Simulation summary

Calculations on Pb9(ClO4)2F16 (R-3) with r²SCAN shifted to the HSE06 gap + spin-orbit coupling yield a photon energy at which the direct absorption coefficient reaches 1 μm⁻¹ of 5.80 eV, a calculated absorption onset relative to the band gap of 0.06 eV, a photon energy at which the direct absorption coefficient reaches 10 μm⁻¹ of 5.87 eV, a direct optical absorption coefficient α at λ = 589 nm of 0.00 per μm and an ideal solar cell efficiency for a 0.5 μm thick absorber with direct absorption only of 0.0 %. Calculations on In2Te5 (I4/m) with r²SCAN+rVV10 shifted to the HSE06 gap yield a calculated absorption onset relative to the band gap of 0.10 eV, a photon energy at which the direct absorption coefficient reaches 10 μm⁻¹ of 2.04 eV, a direct optical absorption coefficient α at λ = 589 nm of 11 per μm and an ideal solar cell efficiency for a 0.5 μm thick absorber with direct absorption only of 27.5 %. Calculations on monoclinic Cl6 H2 Pu1 (C2/c, No. 15) with r²SCAN+rVV10 yield an abs(m_spin) on Pu (SOC) of 3.60 μB and a total spin mag. moment incl. SO coupling of 3.86 μB per formula unit. Calculations on monoclinic Br6 Tl3 U1 (P21/c, No. 14) with r²SCAN+U yield a total magnetic moment per atom of 0.30 μ_B/atom. Calculations on monoclinic Ag1 I4 Pu1 (P2/m, No. 10) with r²SCAN+rVV10 yield a ΔE_f of -1.01 eV atom⁻¹. With r²SCAN+U, we obtain for orthorhombic K2CrCl5·H2O (Pnma, No. 62) a m*_DOS (electrons) of 5.8 m_0, an effective density of states in the conduction band at room temperature of 3.5e+20 cm^-3, a ΔE to next CB (same spin) of 0.00 eV, a hole effective mass m_h* of 6.4 m_0, a valence-band density-of-states effective mass of 7.2 m_0 and a N_v at room temperature of 4.8e+20 cm^-3. With DFT-r2SCAN, we obtain for tetragonal Fe2 Ir1 Ta1 (P4/mmm, No. 123) a colour parameter L* of 80, a CIELAB a* of 0.00, a b* value of 2 and a C* of 2. Calculations on monoclinic Ag1 Ir1 Zn4 (C2/m, No. 12) with DFT-r2SCAN (remark: metallic, and in good metals electrons carry most of the heat) yield a bulk/shear modulus ratio of 3.43, a longitudinal acoustic velocity of 4.03 km s⁻¹, a shear sound velocity of 1.85 km s⁻¹, an average acoustic velocity of 2.08 km s⁻¹, a Θ_D of 255 K and a minimum lattice contribution to the thermal conductivity of 0.73 W/m·K. With DFT-r2SCAN, we obtain for tetragonal Ca4 Ga1 Sb1 (P4/mmm, No. 123) an incompressibility of 32 GPa. Calculations on monoclinic O2 Sb1 Sr2 Te2 (C2/m, No. 12) with r²SCAN+rVV10 yield a modulus of the antimony nuclear quadrupole coupling e²Qq/h of 77.5 MHz, a highest NQR transition frequency for Sb of 21.7 MHz, an oxygen electric field gradient (V_zz) of 6.65 ×10²¹ V/m², a η_Q(O) of 0.07, a modulus of the oxygen nuclear quadrupole coupling e²Qq/h of 4.11 MHz and a highest NQR transition frequency for O of 1.23 MHz. With DFT-r2SCAN, we obtain for tetragonal Au4 Ti1 Zr3 (P4mm, No. 99) a ħω_p (intraband, unscreened) of 3.96 eV, a lowest principal unscreened plasma frequency of 3.44 eV, a lowest plasmon excitation energy of 13.32 eV, a solar absorptance α_s (opaque) of 45 %, a T_lum (film thickness 10 nm) of 19 % and a spectral width of the hyperbolic regime of 0.00 eV. With DFT-r2SCAN, we obtain for orthorhombic Li1 P1 (P212121, No. 19) a P–P nearest-neighbor distance of 2.21 angstrom and a NN Li–P separation of 2.56 angstrom. With DFT-HSE06, we obtain for Bi2RuO6 (C2/m) a calculated direct gap E_g^dir of 1.38 eV. Calculations on the 193Ir Mössbauer spectrum of ScZrIr2Ga4 (Amm2) with DFT-r2SCAN yield a ⟨δ⟩ relative to Ir metal of 0.46 mm/s. With DFT-r2SCAN, we obtain for tetragonal Ca1 Ga3 La2 Rh4 (P-4m2, No. 115) a ħω_p (intraband, unscreened) of 3.01 eV, a lowest principal unscreened plasma frequency of 2.78 eV, a lowest plasmon excitation energy of 12.47 eV, a solar absorptance α_s (opaque) of 45 %, a T_lum (film thickness 10 nm) of 21 % and a spectral width of the hyperbolic regime of 0.00 eV. With DFT-r2SCAN, we obtain for hexagonal Al3 Ru1 Sn2 Y3 (P-62m, No. 189) an incompressibility of 83 GPa. With DFT-r2SCAN, we obtain for Cr3Mn (P4/mmm) a Cr–Cr nearest-neighbor distance of 2.60 angstrom and a NN Cr–Mn separation of 2.60 angstrom. With DFT-r2SCAN, we obtain for rhombohedral Ge4 Ni2 Pt1 (R-3m, No. 166) an interband contribution to ε_2 at 3 eV of 16 and an interband contribution to ε_2 at 5 eV of 9.9. With DFT-r2SCAN, we obtain for hexagonal Mg19 Si12 Sr5 (P-62m, No. 189) an electronic density of states at the Fermi level N(E_F) of 0.056 per eV per atom. Calculations on tetragonal Bi2 Hf4 Mn1 (I4/mcm, No. 140) with DFT-r2SCAN yield a modulus of the manganese nuclear quadrupole coupling e²Qq/h of 8.16 MHz, a highest NQR transition frequency for Mn of 2.45 MHz, a bismuth electric field gradient (V_zz) of 23.4 ×10²¹ V/m², a η_Q(Bi) of 0.18, a modulus of the bismuth nuclear quadrupole coupling e²Qq/h of 238 MHz and a highest NQR transition frequency for Bi of 39.6 MHz. Calculations on Zr6RuCu5 (Cmmm) with DFT-r2SCAN yield a Ru local moment of -0.22 μB. With r²SCAN+U, we obtain for monoclinic Br6 Cs1 Pu1 Rb2 (P21/c, No. 14) a modulus of the rubidium nuclear quadrupole coupling e²Qq/h of 7.97 MHz and a highest NQR transition frequency for Rb of 4.14 MHz. With DFT-r2SCAN, we obtain for Ba4Bi3O10 (I4/mmm) a ħω_p (intraband, unscreened) of 3.00 eV, a lowest principal unscreened plasma frequency of 0.11 eV, a lowest plasmon excitation energy of 1.67 eV, an interband transition threshold of 2.76 eV, an optical transparency window width ΔE above the plasmon of 1.09 eV and a solar absorptance α_s (opaque) of 57 %. With r²SCAN+rVV10, we obtain for monoclinic S5 Sb2 Sr2 (P21/c, No. 14) an elastic stiffness C11 of 60.2 GPa, an elastic stiffness C12 of 14.0 GPa, an elastic stiffness C13 of 17.8 GPa, an elastic stiffness C22 of 71.6 GPa, an elastic stiffness C23 of 14.4 GPa and an elastic stiffness C33 of 57.6 GPa.